DFT results

ZrS₂ (zirconium disulfide) (P6₃mc, No. 186), +0.5% biaxial strain parallel to (0001) | rev-vdW-DF2 | effective mass of electrons: 0.67 m0
HfGeO₄ (hafnium germanate) (I4̄m2, No. 119) | PBEsol | effective mass of electrons: 0.51 m0
KAu₂P (I4̄2d, No. 122), -0.75% biaxial strain parallel to (001) | r2SCAN (remark: doubtful) | effective mass of electrons: 0.40 m0
wolframite indium tantalate (P2/c, No. 13) | vdW-DF2 | effective mass of electrons: 1.03 m0
Cd4Zn4Se7Te (Pmm2), +4.5% shear strain between [001] and [100] | PBEsol+D3 | effective mass of electrons: 0.07 m0
CuAgSbO3 (Pc), at 2.5 GPa | HSE06 | effective mass of electrons: 1.56 m0
CO₂ (carbon dioxide) (Pbcn, No. 60), under 4.5 GPa pressure | HSE06+D3 | effective mass of electrons: 0.75 m0
C₇H₇ClO₄ (P1̄, No. 2) | rVV10 (remark: doubtful) | effective mass of electrons: 6.72 m0
SiC₂N₄ (Pn3̄m, No. 224) | WC (remark: doubtful) | effective mass of electrons: 1.29 m0
K₃BSb₂ (C2/c, No. 15), in the unit cell of K₃BAs₂ | PBEsol | effective mass of electrons: 0.81 m0
W₂MoS₄Te₂ (Cm, No. 8) | optB88-vdW | effective mass of electrons: 0.69 m0
ordered Mg₀.₅Hg₀.₅S (P2₁/m, No. 11) | LDA | effective mass of electrons: 0.20 m0